{"compound": "YScAgCu", "space_group": "F4̄3m, no. 216", "system": "(110)-oriented surface, 9.7 Å film", "method": "HSE06", "density of states within about 0.2 eV of the Fermi energy [states/eV per atom]": 0.670}
{"compound": "DyTiGe", "system": "(001)-cut slab, about 8 Å thick, with Lu for the outermost Dy", "method": "r²SCAN", "density of states within about 0.2 eV of the Fermi energy [states/eV per atom]": 0.595}
{"compound": "In₆AlSb₇", "space_group": "Imm2, no. 44", "system": "neutral antisite Al on the Sb sublattice (Al_{Sb}) (site 4 of 4), 28-atom cell, from the pure elements", "method": "r²SCAN", "remark": "doubtful", "defect formation energy [eV]": 2.2}
{"compound": "Sc₂ZrIn", "space_group": "I4/mmm, no. 139", "system": "(100)-oriented surface, 13.1 Å film", "method": "HSE06", "density of states within about 0.2 eV of the Fermi energy [states/eV per atom]": 1.232}
{"compound": "HgIn₄P₄S", "space_group": "R3m, no. 160", "system": "(112̄0)-oriented surface, 6.2 Å film", "method": "PBEsol", "surface energy per unit area [J m-2]": 0.6}
{"compound": "Pt4GeSi", "space_group": "P4/mmm", "system": "Sn substituting for Ge, 1 in 4", "method": "r²SCAN", "lattice parameter a [Å]": 3.950, "lattice constant c [Å]": 6.308, "avg. dopant–NN distance (8 neighbors) [Å]": 2.669, "relative change in mean atomic volume [%]": 2.306}
{"compound": "Ni₄CuAl₃", "space_group": "P4/mmm, no. 123", "method": "r²SCAN", "density of states within about 0.4 eV of the Fermi energy [states/eV per atom]": 0.465}
{"compound": "BaPtZn₃", "space_group": "I4mm, no. 107", "system": "neutral Zn monovacancy (V_{Zn}) (4-fold site), 25-atom cell, from the pure elements", "method": "r2SCAN+SOC", "defect formation energy [eV]": 0.7}
{"compound": "Hf₂CrIr", "space_group": "P4/mmm, no. 123", "method": "PBEsol", "density of states within about 0.4 eV of the Fermi energy [states/eV per atom]": 0.815, "spin polarisation near the Fermi level [%]": -31.39, "G_VRH [GPa]": 67.95, "modulus of elasticity (Hill average) [GPa]": 181.5, "second-order elastic constant C11 [GPa]": 231.4, "second-order elastic constant C12 [GPa]": 170.3}
{"compound": "Cs₂CaClI₃", "space_group": "Immm, no. 71", "method": "SevenNet-l3i5 (machine-learned potential)", "B_0 [GPa]": 11}
{"compound": "MnAuO₃", "space_group": "P2₁/m, no. 11", "system": "(100)-oriented surface, 13.3 Å film", "method": "r2SCAN+rVV10", "remark": "not the ground state", "computed band-gap energy [eV]": 0.0}
{"compound": "BaPd2Sb2", "system": "(100) film, about 7 Å thick, with Pt for the outermost Pd", "method": "HSEsol", "density of states within about 0.2 eV of the Fermi energy [states/eV per atom]": 0.416}
{"compound": "MnCl₂Br₂", "space_group": "P1̄, no. 2", "system": "Nb-on-Mn substitution (Nb_{Mn}), 1 in 6", "method": "DD-r2SCANH", "computed largest energy gap near the Fermi level [eV]": 1.086, "computed occupied-unoccupied gap [eV]": 1.086, "total spin moment m_s of the cell [Bohr magnetons]": 16, "max. atomic spin moment m_s [Bohr magnetons]": 3.973}
{"compound": "B₂NP", "space_group": "P4̄m2, no. 115", "method": "BEEF-vdW", "S-wave velocity of the polycrystalline material [km s⁻¹]": 8.091, "elastic Debye temperature θ_D [K]": 1286}
{"compound": "ZrSnS₃Se", "space_group": "Cm, no. 8", "method": "HSE06+D3(BJ)", "computed largest energy gap near the Fermi level [eV]": 0.731, "computed occupied-unoccupied gap [eV]": 0.731}
{"compound": "WMo₈Pt₃", "space_group": "P2/m, no. 10", "system": "neutral Pt monovacancy (V_{Pt}) (next to 10 Mo and 2 W), 24-atom cell, from the pure elements", "method": "MACE-MPA-0 (machine-learned potential)", "defect formation energy [eV]": 4.1}
{"compound": "In₃Ga₂As₄Sb", "space_group": "Cm, no. 8", "method": "PBEsol", "elastic Debye temperature θ_D [K]": 255.7}
{"compound": "PdCu₂Sn₂", "space_group": "P6̄m2, no. 187", "method": "HISS", "density of states within about 0.4 eV of the Fermi energy [states/eV per atom]": 0.225}
{"compound": "FePd₂Ni₅", "space_group": "I4/mmm, no. 139", "method": "r²SCAN", "magnetization M [μ_B/atom]": 0.9}
{"compound": "Ag₁₄GaSn", "space_group": "Amm2, no. 38", "system": "neutral Ag monovacancy (V_{Ag}) (site 6 of 7), 32-atom cell", "method": "r²SCAN", "density of states within about 0.4 eV of the Fermi energy [states/eV per atom]": 0.274}
{"compound": "KNaCd₂Sb₂", "space_group": "P3̄m1, no. 164", "method": "PBEsol", "volume [Å^3/atom]": 29}
{"compound": "Ba₂AuCu", "space_group": "Pmc2₁, no. 26", "system": "Zn-on-Au substitution (Zn_{Au}), 1 in 8", "method": "r2SCAN+D3(BJ)-ATM+SOC", "density of states within about 0.4 eV of the Fermi energy [states/eV per atom]": 0.671}
{"compound": "Ir4CuGa3", "space_group": "I4/mmm", "method": "r²SCAN", "lattice parameter a [Å]": 4.249, "lattice constant c [Å]": 12.00, "crystal density [g/cm³]": 15.96, "avg. NN distance r_NN [Å]": 2.576, "shortest interatomic distance d_min [Å]": 2.566}
{"compound": "orthorhombic Sb₂S₃", "system": "Ta-on-Sb substitution (Ta_{Sb}) (5-fold site), 1 in 16", "method": "rVV10", "remark": "doubtful", "ΔE_sub [eV]": -0.1}
{"compound": "NaReO4", "space_group": "I41/a", "method": "MACE-MPA-0 (machine-learned potential)", "volume [Å^3/atom]": 15}
{"compound": "PdCu2", "space_group": "I4/mmm", "system": "(001) surface, 13.4 Å film", "method": "LDA", "density of states within about 0.2 eV of the Fermi energy [states/eV per atom]": 0.322}
{"compound": "TiMo₃S₂Te₆", "space_group": "Pm, no. 6", "system": "Fe-on-Mo substitution (Fe_{Mo}) (next to 2 S and 4 Te), 1 in 6", "method": "LDA", "density of states within about 0.4 eV of the Fermi energy [states/eV per atom]": 0.550, "spin polarisation near the Fermi level [%]": 8.92, "total spin moment m_s of the cell [Bohr magnetons]": 1.706, "max. atomic spin moment m_s [Bohr magnetons]": 1.904}
{"compound": "In₅P₄As", "space_group": "R3̄m, no. 166", "method": "r2SCAN+SOC", "remark": "doubtful", "density of states within about 0.2 eV of the Fermi energy [states/eV per atom]": 0.406}
{"compound": "CsZnI₃", "space_group": "C2/m, no. 12", "method": "PET-OMAD-S (machine-learned potential)", "enthalpy of formation [eV/atom]": -1.1}
{"compound": "CoNi₂Cu", "space_group": "R3̄m, no. 166", "system": "(112̄0)-oriented surface, 4.9 Å film", "method": "HSE06", "computed band-gap energy [eV]": 0.0}
{"compound": "Nb₂PdAl₃", "space_group": "P6₃/mmc, no. 194", "system": "(101̄0)-oriented surface, 4.5 Å film", "method": "r²SCAN", "E_vac − E_F [eV]": 4.2}
{"compound": "NiAg₄Al₅", "space_group": "Pm, no. 6", "system": "neutral Al monovacancy (V_{Al}) (site 4 of 5), 40-atom cell, from the pure elements", "method": "WC", "remark": "doubtful: it includes the strain energy of another functional's geometry", "defect formation energy [eV]": 0.7}